With PET-OMat-S (machine-learned potential), we obtain for tetragonal InAg2CuBa [I4mm, no. 107] (remark: doubtful: the cell and its end members may not have kept one structure) an enthalpy of mixing ΔH_mix from the I4mm end members BaAg3In and BaCu3In of 10.17 meV per atom.